Task: estimate the r2SCAN+rVV10 result for the Bi₂Au₂Ba(012) surface (P2₁/m) (remark: perhaps lowered by a distortion).
Answer: γ_surf 0.68 J/m2

Q: What does r²SCAN give for the Zn₂CuLi₂(01-18) surface (R-3m)?
A: The γ_surf is 0.92 J/m2.

Task: estimate the HSE06 result for La7Y24AlO48 (R-3).
Answer: ρ_calc 5.29 g/cm3 and decomposition energy ΔE_d (compound minus competing phases) 51 meV per atom

Q: What does r²SCAN give for Zr₈O₃N (C2/m)?
A: The elongation of the Wulff shape is 1.11, the equilibrium crystal shape (ECS) flatness is 1.01, the ⟨γ⟩_Wulff is 1.758 J/m2, the formation energy at a particle size of 5 nm is -1.547 eV/atom and the sphericity (Wulff construction) is 0.92.

Task: estimate the r²SCAN result for the AlTiNi₂(110) surface (Fm-3m).
Answer: adsorption energy of intact NH₃ (r²SCAN) -1.30 eV

Q: What does HSEsol give for In₄Zn₇Ag₄LiTe₁₆ (I-4)?
A: The V/N is 30.2 Å3/atom.

Task: estimate the r2SCAN+rVV10 result for GaNaK₂P₂ (Ibam).
Answer: ρ_calc 2.59 g/cm3, decomposition energy ΔE_d (compound minus competing phases) -50 meV per atom and cohesive energy E_c 2.79 eV/atom
In the lab, GaNaK2P2 (Ibam) shows a density of 2.521 g/cm³ (orthorhombic, X-ray density).

Task: estimate the HSE06 result for Ti3W2O12 (Pbcn).
Answer: V/N 16.4 Å3/atom

Task: estimate the r²SCAN result for the Bi₃Pt₂Ca₃(170) surface (Cmcm) (remark: perhaps lowered by a distortion).
Answer: γ_surf 0.57 J/m2

Task: estimate the G0W0 with the Bethe-Salpeter equation (from r2SCAN) result for Ruddlesden-Popper ZrBa₂O₄ (I4/mmm).
Answer: energy of the lowest-lying direct excitonic state at the G₀W₀+BSE level 4.92 eV and calculated exciton binding energy E_b accounted for in the optical band gap 0.46 eV

Task: estimate the r²SCAN result for ZnSrGe₂ (Cmcm).
Answer: net spin moment 0.00 μB/atom

Q: What does r²SCAN give for Ga₂Sr₃N₄ (Pnna)?
A: The formation enthalpy is -0.79 eV/atom.

Task: estimate the HSE06 result for V₁₂ZnCa₃O₃₂ (C2/m) (remark: the magnetic order is undecided).
Answer: maximum on-site magnetic moment 0.77 Bohr magnetons, μ_0M 0.07 T and energy of the lowest non-ferromagnetic order relative to the ferromagnetic state 0.0 meV per magnetic atom

Q: What does HSE06 give for GaAuCd₂Te₂S₂ (Cm)?
A: The calculated min. direct gap is 0.32 eV and the calculated band gap in the presence of spin-orbit coupling is 0.29 eV.

Task: estimate the r²SCAN result for the (111) surface of Zr3Si (P42/n).
Answer: work function 3.53 eV

Task: estimate the r2SCAN+U result for the (10-2) surface of Magnéli phase V5O9 (P-1).
Answer: valence band maximum below the vacuum level 5.26 eV

Task: estimate the r2SCAN+rVV10 result for Ti4CuN2 (Cmcm).
Answer: V/N 11.9 Å3/atom

Q: What does r²SCAN give for a neutral C vacancy in Zr2TaC2 (Pmmm) (C-rich)?
A: The formation enthalpy is 1.08 eV.

Q: What does r²SCAN give for the alpha-zirconium monosilicide(210) surface (Pnma)?
A: The γ_surf is 1.57 J/m2.

Task: estimate the r2SCAN+rVV10 result for Y3Cu2Ga (P21/m).
Answer: V/N 21.9 Å3/atom

Q: What does r2SCAN+rVV10 give for the SnXe₇I₈F₅₆(010) surface (C2/m) (remark: perhaps lowered by a distortion)?
A: The γ_surf is 0.22 J/m2.

Q: What does derived from HSE06, and from the study of doping limits (r2SCAN, against HSE06's band edges) give for SrSi₇As₁₀ (P1)?
A: The Fermi energy range ΔE_F between the two doping limits is 1.16 eV.

Q: What does r2SCAN+rVV10 give for the Na₄Ge₂Te₅(101) surface (P-1)?
A: The γ_surf is 0.30 J/m2.

Q: What does r²SCAN give for In₃Pd₂Mg (Cmcm)?
A: The net spin moment is 0.00 μB/atom.

Q: What does r2SCAN+rVV10 give for the (0001) surface of Y2C electride (R-3m)?
A: The γ_surf is 0.97 J/m2.

Task: estimate the r²SCAN result for WTi₁₅Pb₁₆O₄₈ (I4mm) (remark: the magnetic order is undecided).
Answer: net spin moment 0.01 μB/atom

Task: estimate the r²SCAN result for the (021) surface of LaSnBi (Cmcm) (remark: on (021), next to La and Sn).
Answer: r2SCAN H₂(g) dissociative chemisorption barrier 0.304 eV, r2SCAN E_act for H₂_ads dissociation 0.46 eV, transition-state (TS) energy for H₂ splitting at the r2SCAN level 0.30 eV and DFT-r2SCAN energy of side-by-side H₂ dissociation products -0.19 eV

Q: What does PBEsol give for CeRbTe₂ (R-3m)?
A: The ρ_calc is 5.18 g/cm3 and the decomposition energy ΔE_d (compound minus competing phases) is -57 meV per atom.

Task: estimate the r²SCAN result for orthorhombic uranium metal.
Answer: bulk modulus B_0 161 GPa
Experimentally, it has a bulk modulus of 104 GPa.

Task: estimate the r²SCAN result for the (01-12) surface of alpha-Al2O3 (R-3c).
Answer: γ_surf 1.94 J/m2
In the lab, Al2O3 (R-3c) shows a mean surface energy of 1 J/m² (from equilibrium with liquid nickel, sessile drop).

Task: estimate the r2SCAN+rVV10 result for Cu2MgSiSe3S (Pmn21).
Answer: ρ_calc 4.47 g/cm3, decomposition energy ΔE_d (compound minus competing phases) 22 meV per atom and cohesive energy E_c 3.94 eV/atom

Q: What does r²SCAN give for V₂Ca₃O₇ (Cmc2₁) (remark: the magnetic order is undecided)?
A: The net spin moment is 0.17 μB/atom.